InGaAl4P6 [P1]
functional: WC
remark: doubtful: it includes the strain energy of another functional's geometry
excess enthalpy over a mechanical mixture of Cc InAl2P3 and Cc GaAl2P3: 3.456 meV per atom